DFT results

According to r2SCAN with semicore states, an In atom (bonded to 6 O at 2.03 to 2.62 Å) in amorphous indium gallium zinc oxide with an atomic ratio of In:Ga:Zn = 3:2:1 (defect-free quenched configuration #6) (remark: such values missed their lab check, which had only other elements; a learned potential made the glass; the sign means little, as η is near 1) has a quadrupole coupling C_Q of ¹¹⁵In of -309 MHz.
According to LAK on r2SCAN geometries, an In atom (bonded to 6 O; to 5 O without the defect; 2.83 Å from the defect) at an O vacancy holding one H (charge -1; as H on metal; the missing O was bonded to 2 In and 1 Ga; nearest metals In at 1.9 Å, In at 1.9 Å, Ga at 1.9 Å, In at 3.3 Å and Ga at 3.5 Å) in indium gallium oxide (amorphous, 1 In per 2 Ga) (remark: such values missed their lab check, which had only other elements; a learned potential made the glass; metals trap two of the electrons, and in HSE06 such forms are almost never as stable as charge +1) has a quadrupole coupling C_Q of ¹¹⁵In of 274 MHz.
At the r²SCAN level, an In atom (bonded to 5 O; 3.02 Å from the defect) at two interstitial H from a split H2 (charge 0; as one H on metal and a hydroxyl; the metals nearest to either H are In at 1.7 Å, Ga at 2.5 Å, In at 2.7 Å, In at 2.8 Å and In at 3.0 Å) in indium gallium oxide (amorphous, 2 In per 1 Ga) (remark: such values missed their lab check, which had only other elements; a learned potential made the glass) shows a quadrupole coupling C_Q of ¹¹⁵In of 309 MHz and a field-gradient asymmetry η of 0.18.
According to LAK on r2SCAN geometries, an In atom (bonded to 6 O at 2.06 to 2.39 Å) in amorphous In-Ga-Zn oxide (In:Ga:Zn = 2:3:1) (defect-free, quenched sample 5) (remark: such values missed their lab check, which had only other elements; a learned potential made the glass) has a quadrupole coupling C_Q of ¹¹⁵In of 147 MHz.
At the HSE06 on r2SCAN geometries level, an In atom (bonded to 5 O; to 6 O without the defect; 2.60 Å from the defect) at an O vacancy with one H 4.6 Å away (charge +1; as H on metal; the missing O was bonded to 1 In and 3 Zn; the metals nearest to the vacant site are Zn at 1.9 Å, Zn at 2.3 Å, In at 2.6 Å, Zn at 2.9 Å and Ga at 3.2 Å) in InGaZnO4 (amorphous, quench rate = 270 K/ps) (remark: such values missed their lab check, which had only other elements; a learned potential made the glass; includes a lasting rearrangement of the glass) shows a quadrupole coupling C_Q of ¹¹⁵In of 216 MHz.
At the HSE06 on r2SCAN geometries level, an In atom (bonded to 5 O; 3.62 Å from the defect) at an O vacancy holding one H (charge +1; as H on metal; the missing O was bonded to 2 In and 2 Zn; nearest metals Zn at 1.9 Å, Zn at 2.0 Å, In at 2.2 Å, In at 2.4 Å and Ga at 3.3 Å) in amorphous In-Ga-Zn oxide (In:Ga:Zn = 5:1:3) (remark: such values missed their lab check, which had only other elements; a learned potential made the glass) shows a quadrupole coupling C_Q of ¹¹⁵In of 255 MHz.
According to r2SCAN with semicore states, an In atom (bonded to 6 O at 2.13 to 2.43 Å) in indium zinc oxide (amorphous, 5 In per 1 Zn) (defect-free quenched configuration #3) (remark: such values missed their lab check, which had only other elements; a learned potential made the glass) has a quadrupole coupling C_Q of ¹¹⁵In of 193 MHz.
According to LAK on r2SCAN geometries, an In atom (bonded to 6 O at 2.08 to 2.41 Å) (the higher in coupling of 2 such) in indium zinc oxide (amorphous, 2 In per 1 Zn) (defect-free quenched configuration #7) (remark: such values missed their lab check, which had only other elements; a learned potential made the glass) has a quadrupole coupling C_Q of ¹¹⁵In of -219 MHz.
At the r2SCAN with semicore states level, an In atom (bonded to 6 O at 2.10 to 2.35 Å) in In2O3 (amorphous) (defect-free quenched configuration #6) (remark: such values missed their lab check, which had only other elements; a learned potential made the glass) shows a quadrupole coupling C_Q of ¹¹⁵In of 173 MHz.
At the LAK on r2SCAN geometries level, an In atom (bonded to 5 O; to 4 O without the defect; 2.76 Å from the defect) at interstitial H (charge -1; as a hydroxyl; nearest metals Zn at 2.3 Å, Zn at 2.5 Å, In at 2.8 Å, Zn at 3.3 Å and In at 3.3 Å) in indium zinc oxide (amorphous, 1 In per 1 Zn) (remark: such values missed their lab check, which had only other elements; a learned potential made the glass; it may ionize in a larger cell; metals trap two of the electrons, and in HSE06 such forms are almost never as stable as charge +1) shows a quadrupole coupling C_Q of ¹¹⁵In of 218 MHz.
According to LAK on r2SCAN geometries, an In atom (bonded to 5 O; 3.99 Å from the defect) at interstitial H (charge +1; as a hydroxyl; nearest metals Zn at 2.3 Å, Zn at 2.5 Å, Zn at 2.5 Å, Zn at 2.6 Å and Ga at 2.8 Å) in amorphous In-Ga-Zn oxide (In:Ga:Zn = 2:1:3) (remark: such values missed their lab check, which had only other elements; a learned potential made the glass) has a quadrupole coupling C_Q of ¹¹⁵In of 203 MHz.
At the HSE06 on r2SCAN geometries level, an In atom (bonded to 5 O; to 6 O without the defect; 2.61 Å from the defect) at an O vacancy (charge +2; the missing O was bonded to 2 In and 2 Ga; nearest metals Ga at 2.3 Å, In at 2.3 Å, Ga at 2.4 Å, In at 2.6 Å and Ga at 3.4 Å) in indium gallium oxide (amorphous, 3 In per 1 Ga) (remark: such values missed their lab check, which had only other elements; a learned potential made the glass; includes a lasting rearrangement of the glass) shows a quadrupole coupling C_Q of ¹¹⁵In of -249 MHz.
According to HSE06 on r2SCAN geometries, an In atom (bonded to 6 O; to 7 O without the defect; 2.52 Å from the defect) at an O vacancy (charge +2; the missing O was bonded to 4 In; nearest metals In at 2.2 Å, In at 2.4 Å, In at 2.5 Å, In at 2.7 Å and In at 3.6 Å) in amorphous indium gallium zinc oxide with an atomic ratio of In:Ga:Zn = 4:1:1 (remark: such values missed their lab check, which had only other elements; a learned potential made the glass) has a quadrupole coupling C_Q of ¹¹⁵In of 190 MHz.
At the r2SCAN with semicore states level, an In atom (bonded to 4 O at 2.05 to 2.11 Å) in indium zinc oxide (amorphous, 1 In per 5 Zn) (defect-free quenched configuration #5) (remark: such values missed their lab check, which had only other elements; a learned potential made the glass) shows a quadrupole coupling C_Q of ¹¹⁵In of -227 MHz.
At the HSE06 on r2SCAN geometries level, an In atom (neighbours O at 2.07, 2.22, 2.27, 2.27 and 2.37 Å; H at 1.73 Å; nearest metal Zn at 2.90 Å; 1.73 Å from the defect) at an O vacancy with one H 3.4 Å away (charge -1; as H on metal; the missing O was bonded to 3 In and 1 Zn; the metals nearest to the vacant site are In at 1.7 Å, Zn at 2.0 Å, Zn at 2.2 Å, Zn at 2.7 Å and Zn at 3.0 Å) in indium zinc oxide (amorphous, 1 In per 3 Zn) (remark: such values missed their lab check, which had only other elements; a learned potential made the glass; it may ionize in a larger cell; metals trap two of the electrons, and in HSE06 such forms are almost never as stable as charge +1) shows a quadrupole coupling C_Q of ¹¹⁵In of -441 MHz and a field-gradient asymmetry η of 0.07.
At the HSE06 on r2SCAN geometries level, an In atom (bonded to 5 O; 3.08 Å from the defect) at interstitial H (charge -1; as H on metal; nearest metals Zn at 1.7 Å, Ga at 1.9 Å, Ga at 2.8 Å, In at 2.8 Å and Zn at 2.9 Å) in amorphous indium gallium zinc oxide with an atomic ratio of In:Ga:Zn = 1:3:6 (remark: such values missed their lab check, which had only other elements; a learned potential made the glass; usually not the lowest form at this charge) shows a quadrupole coupling C_Q of ¹¹⁵In of 113 MHz.
According to LAK on r2SCAN geometries, an In atom (bonded to 5 O; 3.49 Å from the defect) at interstitial H (charge -1; as H on metal; nearest metals Ga at 1.5 Å, Ga at 3.0 Å, Ga at 3.0 Å, Ga at 3.2 Å and Ga at 3.3 Å) in indium gallium oxide (amorphous, 1 In per 5 Ga) (remark: such values missed their lab check, which had only other elements; a learned potential made the glass; usually not the lowest form at this charge; the sign means little, as η is near 1) has a quadrupole coupling C_Q of ¹¹⁵In of 213 MHz.